First-principles data

SbAlSe3 (R3m); LDA; volume 23 Å^3/atom
In1 N4 Sc2 Y1 (Cmmm), +0.5% isotropic strain within the (001) plane; WC; volume 12 Å^3/atom
Cu3 In1 (P6̄m2); MACE-MPA-0 (machine-learned potential); volume 15 Å^3/atom
GeSi2 (Imma), +0.5% uniaxial strain along [010]; GFN1-xTB (tight binding); volume 23 Å^3/atom
Al6 As4 P1 Sb1 (P3m1); PBEsol; volume 23 Å^3/atom
O1 Sc6 Sn2 (Fm3̄m); revTPSS; volume 20 Å^3/atom
P2 S1 Se2 (R3̄m); MACE-MPA-0+D3(BJ) (machine-learned potential); volume 20 Å^3/atom
Cd2 S3 Se3 Zn4 (P3m1), +0.5% isotropic strain within the (101̄0) plane; r2SCAN; volume 23 Å^3/atom